First-principles data

r2SCAN meta-GGA predicts that monoclinic Rb2Bi2(SeO3)3F2 in Cm has a stiffness coefficient c46 of -0.3 GPa.

r2SCAN meta-GGA gives monoclinic Ag2HgSiSeS3 in Cm a stiffness coefficient c44 of 21.1 GPa, a stiffness coefficient c55 of 16.8 GPa, a stiffness coefficient c66 of 10.1 GPa, a stiffness coefficient c15 of 0.8 GPa, a stiffness coefficient c25 of 2.0 GPa and a stiffness coefficient c35 of 1.7 GPa.

r2SCAN meta-GGA predicts that half-Heusler TiCoAs in F-43m has a stiffness coefficient c11 of 306 GPa, a stiffness coefficient c12 of 113 GPa and a stiffness coefficient c44 of 103 GPa.

r2SCAN meta-GGA predicts that chalcopyrite ZnSiP2 in I-42d has a stiffness coefficient c11 of 150 GPa, a stiffness coefficient c12 of 62.6 GPa, a stiffness coefficient c13 of 68.2 GPa, a stiffness coefficient c33 of 148 GPa, a stiffness coefficient c44 of 77.6 GPa and a stiffness coefficient c66 of 75.2 GPa.

r2SCAN+rVV10 and r2SCAN gives tetragonal magnesium mercury cadmium selenide (Mg2HgCdSe4) in I-42m a stiffness coefficient c11 of 64.6 GPa, a stiffness coefficient c12 of 47.0 GPa, a stiffness coefficient c13 of 46.3 GPa, a stiffness coefficient c33 of 60.5 GPa, a stiffness coefficient c44 of 22.3 GPa and a stiffness coefficient c66 of 22.5 GPa.

r2SCAN meta-GGA gives tetragonal yttrium silver selenide (YAgSe2) in P-421m a stiffness coefficient c11 of 92.2 GPa, a stiffness coefficient c12 of 45.4 GPa, a stiffness coefficient c13 of 43.4 GPa, a stiffness coefficient c33 of 81.9 GPa, a stiffness coefficient c44 of 28.9 GPa and a stiffness coefficient c66 of 42.2 GPa.

r2SCAN meta-GGA predicts that GeTa2O6 in Cc has a stiffness coefficient c46 of 14.6 GPa.

r2SCAN meta-GGA gives Ag2MgSiS4 in I-42m a stiffness coefficient c11 of 80.2 GPa, a stiffness coefficient c12 of 57.1 GPa, a stiffness coefficient c13 of 55.0 GPa, a stiffness coefficient c33 of 83.1 GPa, a stiffness coefficient c44 of 21.4 GPa and a stiffness coefficient c66 of 24.9 GPa.

r2SCAN+rVV10 and r2SCAN predicts that CuHgSI in Pna21 has a stiffness coefficient c44 of 11.2 GPa, a stiffness coefficient c55 of 11.5 GPa and a stiffness coefficient c66 of 13.1 GPa.

r2SCAN meta-GGA predicts that BaSrPdO3 in Imm2 has a stiffness coefficient c44 of 55.6 GPa, a stiffness coefficient c55 of 36.1 GPa and a stiffness coefficient c66 of 41.2 GPa.

r2SCAN meta-GGA predicts that Cd2BeO3 in Cmc21 has a stiffness coefficient c44 of 55.5 GPa, a stiffness coefficient c55 of 43.1 GPa and a stiffness coefficient c66 of 31.8 GPa.

r2SCAN meta-GGA gives Nowotny–Juza LiCdAs a stiffness coefficient c11 of 92.0 GPa, a stiffness coefficient c12 of 32.9 GPa and a stiffness coefficient c44 of 37.1 GPa.

r2SCAN+rVV10 and r2SCAN gives tetragonal barium sulfide (Ba2S3) in I41md a stiffness coefficient c11 of 73.1 GPa, a stiffness coefficient c12 of 4.9 GPa, a stiffness coefficient c13 of 31.6 GPa, a stiffness coefficient c33 of 86.6 GPa, a stiffness coefficient c44 of 12.5 GPa and a stiffness coefficient c66 of 15.1 GPa.

r2SCAN+U and HSE06 predicts that tetragonal magnesium iron chromium oxide (MgFeCrO4) in P4122 has a stiffness coefficient c11 of 290 GPa, a stiffness coefficient c12 of 102 GPa, a stiffness coefficient c13 of 147 GPa, a stiffness coefficient c33 of 249 GPa, a stiffness coefficient c44 of 98.3 GPa and a stiffness coefficient c66 of 50.6 GPa.

r2SCAN and HSE06 gives monoclinic Mn(IO3)2 in P21 a stiffness coefficient c44 of 25.3 GPa, a stiffness coefficient c55 of 29.6 GPa, a stiffness coefficient c66 of 17.2 GPa, a stiffness coefficient c15 of 0.9 GPa, a stiffness coefficient c25 of 0.2 GPa and a stiffness coefficient c35 of -1.3 GPa.

r2SCAN+rVV10 and r2SCAN predicts that orthorhombic indium aluminum sulfide (InAlS3) in Cmc21 has a stiffness coefficient c11 of 112 GPa, a stiffness coefficient c12 of 22.7 GPa, a stiffness coefficient c13 of 48.0 GPa, a stiffness coefficient c22 of 45.6 GPa, a stiffness coefficient c23 of 11.8 GPa and a stiffness coefficient c33 of 172 GPa.

r2SCAN+U+rVV10 and HSE06 gives monoclinic MnZrF6·5H2O in C2 a stiffness coefficient c46 of 0.4 GPa.

r2SCAN+rVV10 and r2SCAN gives SrGeSe2 in Pmc21 a stiffness coefficient c44 of 20.9 GPa, a stiffness coefficient c55 of 29.4 GPa and a stiffness coefficient c66 of 43.1 GPa.

r2SCAN and HSE06 predicts that trigonal BaRuTeO6 in P312 has a stiffness coefficient c11 of 207 GPa, a stiffness coefficient c12 of 112 GPa, a stiffness coefficient c13 of 53.2 GPa, a stiffness coefficient c33 of 108 GPa, a stiffness coefficient c44 of 33.7 GPa and a stiffness coefficient c15 of -15.3 GPa.

r2SCAN meta-GGA gives Ca4SmO(BO3)3 in Cm a stiffness coefficient c11 of 171 GPa, a stiffness coefficient c12 of 68.7 GPa, a stiffness coefficient c13 of 85.8 GPa, a stiffness coefficient c22 of 177 GPa, a stiffness coefficient c23 of 71.0 GPa and a stiffness coefficient c33 of 167 GPa.

r2SCAN meta-GGA gives monoclinic BiWSbO6 in C2 a stiffness coefficient c11 of 97.2 GPa, a stiffness coefficient c12 of 24.9 GPa, a stiffness coefficient c13 of 50.2 GPa, a stiffness coefficient c22 of 86.0 GPa, a stiffness coefficient c23 of 10.5 GPa and a stiffness coefficient c33 of 169 GPa.

r2SCAN+rVV10 and r2SCAN predicts that monoclinic Ba2GeS5 in Cm has a stiffness coefficient c11 of 56.0 GPa, a stiffness coefficient c12 of 25.2 GPa, a stiffness coefficient c13 of 25.5 GPa, a stiffness coefficient c22 of 79.5 GPa, a stiffness coefficient c23 of 13.7 GPa and a stiffness coefficient c33 of 64.4 GPa.

r2SCAN meta-GGA gives cubic intermetallic MgTiIrAl in F-43m a stiffness coefficient c11 of 216 GPa, a stiffness coefficient c12 of 133 GPa and a stiffness coefficient c44 of 125 GPa.

r2SCAN+rVV10 and r2SCAN gives rhombohedral CsGeBr3 a stiffness coefficient c11 of 29.1 GPa, a stiffness coefficient c12 of 7.7 GPa, a stiffness coefficient c13 of 9.6 GPa, a stiffness coefficient c33 of 20.6 GPa, a stiffness coefficient c44 of 12.3 GPa and a stiffness coefficient c14 of 4.2 GPa.

r2SCAN meta-GGA gives tetragonal strontium silver fluoride (SrAg2F8) in I422 a stiffness coefficient c11 of 37.6 GPa, a stiffness coefficient c12 of 29.2 GPa, a stiffness coefficient c13 of 25.0 GPa, a stiffness coefficient c33 of 63.2 GPa, a stiffness coefficient c44 of 12.8 GPa and a stiffness coefficient c66 of 18.7 GPa.

r2SCAN meta-GGA predicts that Na2SbF5 in P212121 has a stiffness coefficient c44 of 10.0 GPa, a stiffness coefficient c55 of 13.4 GPa and a stiffness coefficient c66 of 15.1 GPa.

r2SCAN+rVV10 and r2SCAN gives monoclinic C12H6N4O2Zn in Pc a stiffness coefficient c44 of 12.3 GPa, a stiffness coefficient c55 of 9.2 GPa, a stiffness coefficient c66 of 18.3 GPa, a stiffness coefficient c15 of -4.8 GPa, a stiffness coefficient c25 of -12.5 GPa and a stiffness coefficient c35 of -8.3 GPa.

r2SCAN+rVV10 and r2SCAN gives monoclinic Mg3Te2Se in Cc a stiffness coefficient c46 of -6.0 GPa.

r2SCAN meta-GGA gives Sr2MgGe2O7 in P-421m a stiffness coefficient c11 of 139 GPa, a stiffness coefficient c12 of 65.4 GPa, a stiffness coefficient c13 of 52.2 GPa, a stiffness coefficient c33 of 139 GPa, a stiffness coefficient c44 of 32.8 GPa and a stiffness coefficient c66 of 50.0 GPa.

r2SCAN meta-GGA predicts that tetragonal GaOF in P41212 has a stiffness coefficient c11 of 82.9 GPa, a stiffness coefficient c12 of 66.5 GPa, a stiffness coefficient c13 of 125 GPa, a stiffness coefficient c33 of 350 GPa, a stiffness coefficient c44 of 57.4 GPa and a stiffness coefficient c66 of 23.2 GPa.

r2SCAN meta-GGA predicts that rhombohedral HgGa4P4Se in R3m has a stiffness coefficient c11 of 144 GPa, a stiffness coefficient c12 of 44.0 GPa, a stiffness coefficient c13 of 41.0 GPa, a stiffness coefficient c33 of 176 GPa, a stiffness coefficient c44 of 35.3 GPa and a stiffness coefficient c14 of -12.0 GPa.

r2SCAN meta-GGA gives hexagonal zinc oxide (ZnO) in P63mc a stiffness coefficient c11 of 210 GPa, a stiffness coefficient c12 of 134 GPa, a stiffness coefficient c13 of 108 GPa, a stiffness coefficient c33 of 236 GPa and a stiffness coefficient c44 of 35.8 GPa.